First-principles data

compound & system & theory & remark & ⁷¹Ga quadrupole coupling constant (C_Q) [MHz] \\
\hline
amorphous In-Ga-O with In:Ga = 2:1 & Ga atom (bonded to 5 O at 1.88 to 2.06 Å), undefected host, quenched structure no. 4 & HSE06 on r2SCAN geometries & such values missed their lab check; a learned potential made the glass & -24.6 \\
amorphous In-Ga-O with In:Ga = 1:5 & Ga atom (bonded to 4 O; 3.67 Å from the defect) at an O vacancy (charge 0; the missing O was bonded to 1 In and 2 Ga; nearest metals In at 1.8 Å, Ga at 1.8 Å, Ga at 3.0 Å, Ga at 3.1 Å and Ga at 3.5 Å) & LAK on r2SCAN geometries & such values missed their lab check; a learned potential made the glass; the sign means little, as η is near 1 & 19.1 \\
non-crystalline InGaZnO4 formed by cooling at 270 kelvin per picosecond & Ga atom (bonded to 5 O; 3.35 Å from the defect) at interstitial H (charge +1; as a hydroxyl; nearest metals Ga at 2.4 Å, Zn at 2.5 Å, Ga at 3.2 Å, Ga at 3.3 Å and In at 3.4 Å) & HSE06 on r2SCAN geometries & such values missed their lab check; a learned potential made the glass; the sign means little, as η is near 1 & 20.6 \\
amorphous Ga2O3 (a-Ga2O3) & Ga atom (bonded to 4 O at 1.81 to 1.88 Å), undefected host, quenched structure no. 6 & HSE06 on r2SCAN geometries & such values missed their lab check; a learned potential made the glass & 14.1 \\